Calculations on CdI2-type GeI2(0001) surface with r2SCAN+rVV10 yield a valence band maximum below the vacuum level of 6.0 eV.
Calculations on triclinic Cu2Ti2O5(0 1 0) surface (space group P-1) with DFT (r2SCAN) yield a valence band maximum below the vacuum level of 5.5 eV.
With r2SCAN+rVV10, we obtain for the (0001) surface of Ra2P2S6 (space group P-3m1) a valence band maximum below the vacuum level of 5.5 eV.
Calculations on orthorhombic Rb2HgH4(0 0 1) surface (space group Pnma) with DFT (r2SCAN) yield a valence band maximum below the vacuum level of 4.2 eV.
Calculations on rhombohedral RbLuO2(10-14) surface (space group R-3m) with DFT (r2SCAN) yield a valence band maximum below the vacuum level of 3.5 eV.
Calculations on cubic Pt2Sc2O7(1 1 0) surface (space group Fd-3m) with DFT (r2SCAN) yield a valence band maximum below the vacuum level of 5.2 eV.
With DFT (r2SCAN), we obtain for the (010) surface of Bi2BeS4 (space group P21/c) a valence band maximum below the vacuum level of 6.6 eV.
With r2SCAN+rVV10, we obtain for rhombohedral LiCdGaO3(0001) surface (space group R-3m) a valence band maximum below the vacuum level of 8.2 eV.